| Compound | Space group | Theory | Result |
|---|---|---|---|
| NaPd3Ge2 | Imma | r2SCAN | absorption of a small sphere in water (400 to 700 nm) 18 μm²/μm³; absorption of a small sphere in water (700 to 1350 nm) 6.2 μm²/μm³ |
| C12H16N2O4S2 | #4 | r2SCAN+rVV10 | electron effective mass 20.00 m_e |
| CuTi3Sn2(PO4)6 | #1 | r2SCAN+U | effective density of valence states at 300 K 1e+21 per cm³; distance to the next valence band of its spin 0.72 eV; distance to the valence top of the other spin 0.55 eV |
| RuAsSe | #4 | r2SCAN | formation energy -0.51 eV/atom |
| Dy2Fe12P7 | #6 | r2SCAN | elastic constant (C46) -4.6 GPa |
| La5AuIn2 | #55 | r2SCAN | mean Bader basin volume (La) 27.9 Å³; mean Bader basin volume (Au) 36.1 Å³; mean Bader basin volume (In) 40.6 Å³ |
| BaLa2S4 | #62 | r2SCAN + SOC | valence spin splitting 0.00 meV; valence spin splitting coefficient α 0.00 eV Å; conduction spin splitting 0.00 meV; conduction spin splitting coefficient α 0.00 eV Å |
| CsNaPuCl6 | #163 | r2SCAN+U | other spins edge below the valence band top 0.43 eV; other spins edge above the conduction band bottom 1.06 eV |